With vdW-DF-cx, we obtain for GaNiZn<sub>2</sub> in P6<sub>3</sub>/mmc a N(E) within ~0.2 eV of E<sub>F</sub> of 0.252 states/eV per atom.
Calculations on HfSe<sub>6</sub>Ti<sub>2</sub> in C2/m with v2-sregTM yield a N(E) within ~0.2 eV of E<sub>F</sub> of 0.097 states/eV per atom.
Calculations on CSiZr<sub>2</sub> in P6<sub>3</sub>/mmc with vdW-DF3-opt1 yield a N(E) within ~0.2 eV of E<sub>F</sub> of 0.357 states/eV per atom.
With rev-vdW-DF2, we obtain for FeGe<sub>2</sub>ScZr in C2/m a N(E) within ~0.2 eV of E<sub>F</sub> of 0.718 states/eV per atom.
With WC, we obtain for a 2D slab of NbTe<sub>4</sub>W (uniaxial strain of +1% in the sheet plane, transverse to the shortest primitive vector) a N(E) within ~0.2 eV of E<sub>F</sub> of 0.687 states/eV per atom.
Calculations on BiGd<sub>2</sub>O<sub>2</sub> in I4/mmm (biaxially strained by +2% in the (001) plane, cell otherwise fixed) with DFT-PBEsol yield a N(E) within ~0.2 eV of E<sub>F</sub> of 0.147 states/eV per atom, a spin polarisation near the Fermi level of -11.20 %, a largest atomic spin magnetic moment of 6.837 Bohr magnetons, a strain energy E<sub>s</sub> of 9.556 meV atom⁻¹ and a half-trace of the in-plane stress tensor (compression negative) of 3.627 GPa.
Calculations on CuNi<sub>2</sub>Sn in P4/mmm with DFT-PBEsol yield a N(E) within ~0.2 eV of E<sub>F</sub> of 0.550 states/eV per atom and an average electron speed at the Fermi level of 4.729 10⁵ m/s.
Calculations on Hf4BO3 in Pm-3m (on the lattice of Hf4BN3) with LDA (VWN) yield a N(E) within ~0.2 eV of E<sub>F</sub> of 0.434 states/eV per atom.
Calculations on Al<sub>2</sub>NiRu in P4/mmm with MS0 yield a N(E) within ~0.2 eV of E<sub>F</sub> of 0.330 states/eV per atom and an average electron speed at the Fermi level of 5.558 10⁵ m/s.
Calculations on SrSiS3 in Pm-3m with vdW-DF2 yield a N(E) within ~0.2 eV of E<sub>F</sub> of 0.512 states/eV per atom, a shear modulus (VRH average) of 30.45 GPa, a Young's modulus (Voigt–Reuss–Hill average) of 76.78 GPa, an elastic stiffness c11 of 90.41 GPa, an elastic stiffness c12 of 35.03 GPa and an elastic stiffness c44 of 32.44 GPa.
With DFT-HSE06, we obtain for Nb<sub>2</sub>Pb in I4/mmm a N(E) within ~0.2 eV of E<sub>F</sub> of 0.293 states/eV per atom and an average electron speed at the Fermi level of 5.995 10⁵ m/s.
With DFT-PBEsol, we obtain for CoMn in Pm-3m ([001] axis strained uniaxially by +4.5%) a N(E) within ~0.2 eV of E<sub>F</sub> of 0.945 states/eV per atom, an average electron speed at the Fermi level of 3.036 10⁵ m/s, a spin polarisation near the Fermi level of 81.28 %, a largest atomic spin magnetic moment of 2.761 Bohr magnetons, a magnetocrystalline anisotropy energy (positive for an easy axis) of 0.029 meV atom⁻¹ and a magneto-crystalline anisotropy energy (MAE) per volume (positive values favour an easy axis) of 0.408 MJ/m³.